Computed values

1. hexagonal Sn2In3Rh6B2 (P-62m): r2SCAN resistivity–mean free path product along the worst axis 29.5 ×10⁻¹⁶ Ω m²
2. CsYP4O12 (P21/c): HSE06 calculated band gap Eg 7.66 eV